Calculated properties

O3-NaCoO₂, uniaxial [11̄00] strain of +1.6%
functional: r²SCAN
mean transverse normal strain: -0.371 %

Ta₂Nb₂VMoN₆ [P6̄], uniaxial [0001] strain of +2%
functional: r²SCAN
mean transverse normal strain: -0.408 %

AlCu [P6̄m2], uniaxial [11̄00] strain of -2%
functional: PBEsol
mean transverse normal strain: 0.686 %

GaAlP2 [P3m1], +0.5% uniaxial strain along [0001]
functional: r²SCAN
mean transverse normal strain: -0.087 %

BiSbTe3 [P3m1], +3% uniaxial strain along [11-20]
functional: r2SCAN+D3(BJ)
mean transverse normal strain: -1.045 %

SbFeO₃ [R3m], uniaxial [0001] strain of +1.5%
functional: r²SCAN
mean transverse normal strain: -0.173 %

AuCu₂ [I4/mmm], uniaxial [110] strain of -0.5%
functional: PBEsol
mean transverse normal strain: 0.171 %

2H-LiNbS₂, uniaxial [112̄0] strain of -2.4%
functional: PBEsol
mean transverse normal strain: 0.547 %

SrPtAs [P63/mmc], -1.2% uniaxial strain along [1-100]
functional: PBE
mean transverse normal strain: 0.451 %

RuNiAl₂ [P4mm], uniaxial [001] strain of +1.5%
functional: PBE
mean transverse normal strain: -0.426 %

Li2CaSiO4 [P3121], +1.2% uniaxial strain along [0001]
functional: PBEsol
mean transverse normal strain: -0.318 %

MgSiNSb [P3m1], +2% uniaxial strain along [0001]
functional: PBEsol
mean transverse normal strain: -0.271 %

beta-PbO₂ [P4₂/mnm], uniaxial [110] strain of +1.6%
functional: PBE
mean transverse normal strain: -0.172 %

ordered W₀.₂₅Mo₀.₇₅N [P3̄m1], uniaxial [11̄00] strain of -2%
functional: LDA
mean transverse normal strain: 0.524 %

rh-In₂O₃, uniaxial [112̄0] strain of +2.25%
functional: PBEsol
mean transverse normal strain: -0.785 %

NaFeO₂ [R3̄m], uniaxial [0001] strain of -0.8%
functional: LDA
mean transverse normal strain: 0.178 %

ordered Hg₀.₈Zn₀.₂Se [R3m], uniaxial [0001] strain of -2%
functional: PBEsol
mean transverse normal strain: 0.661 %

CoNiCu₂ [Pmm2], uniaxial [100] strain of -1%
functional: PBE
remark: doubtful
mean transverse normal strain: 0.327 %

GaAlO3 [R3c], +1% uniaxial strain along [1-100]
functional: PBEsol
mean transverse normal strain: -0.272 %

Cr₃O [P3̄1c], uniaxial [0001] strain of -1.2%
functional: PBEsol
remark: doubtful
mean transverse normal strain: 0.521 %

PbSiGe₂ [P3m1], uniaxial [112̄0] strain of -1.5%
functional: PBEsol
mean transverse normal strain: 0.353 %

NaAuTe [P6₃/mmc], uniaxial [0001] strain of -1%
functional: PBE
mean transverse normal strain: 0.063 %

La2Y2Lu2O9 [P3m1], +1.2% uniaxial strain along [0001]
functional: r²SCAN
mean transverse normal strain: -0.313 %

ordered Hg₀.₂₅Zn₀.₇₅S₀.₇₅Se₀.₂₅ [P3m1], uniaxial [11̄00] strain of +2%
functional: PBEsol
mean transverse normal strain: -0.612 %